First-principles data

| Crystal | Case | Functional | Remark | Result |
|---|---|---|---|---|
| SiH3 adsorbed on Si-terminated tetragonal WSi2(112) precovered with 14.5 Si per nm² | 1.24 nm² cell | rev-vdW-DF2 | the surface itself rearranges; the search may have missed a lower arrangement of the layer | d_min(Si_ads-Si_surf) 2.35 Å; maximum Si-H bond length within the adsorbate 1.50 Å |
| SiHI2 adsorbed on Si-terminated NiSi2(111) precovered with 8.7 Cl per nm² | 1.15 nm² cell | rev-vdW-DF2 | the surface itself rearranges; an adsorbed state may be short-lived | d_min(Si_ads-Si_surf) 2.52 Å; adsorbate I–Si bond length 2.48 Å; adsorbate Si–H bond length 1.49 Å |
| SiN(CH3)2 on Ru/Si-terminated RuSi(110) (CsCl type) with 14.4 Si/nm² precoverage | surface cell area 0.97 nm² | rev-vdW-DF2 | the surface itself rearranges | d_min(Si_ads-Si_surf) 2.29 Å; adsorbate C–N bond length 1.46 Å; adsorbate N–Si bond length 1.73 Å |
| adsorbed SiH3SiHSiH3 on the silicon-terminated (110) surface of Mo3Si already bearing 3.0 CO per square nanometer | surface cell area 1.35 nm² | rev-vdW-DF2 | an adsorbate has partly split | d_min(Si_ads-Si_surf) 2.30 Å; shortest interfacial Si–Mo bond, adsorbate Si to surface Mo 2.53 Å; shortest interfacial H–Mo bond, adsorbate H to surface Mo 1.83 Å; maximum Si-H bond length within the adsorbate 1.69 Å; longest Si-Si bond length in the adsorbate 2.71 Å |
| SiH3 adsorbed on (112)-oriented, Si-terminated tetragonal MoSi2 after prior adsorption of 6.5 I atoms/nm² | surface cell area 1.24 nm² | rev-vdW-DF2 | the surface itself rearranges; the layer has a lower arrangement that the search missed | d_min(Si_ads-Si_surf) 2.54 Å; shortest interfacial Si–Mo bond, adsorbate Si to surface Mo 2.58 Å; shortest interfacial H–Si bond, adsorbate H to surface Si 1.71 Å; maximum Si-H bond length within the adsorbate 1.64 Å |